Simulation summary

1. Sn2Si11C (Imm2, No. 44): DFT (LDA) electronic density of states near the Fermi level (within about 0.4 eV) 0.139 states/eV per atom
2. Bi8PdZnRh2 (Fmmm, No. 69): BEEF-vdW electronic density of states near the Fermi level (within about 0.4 eV) 0.411 states/eV per atom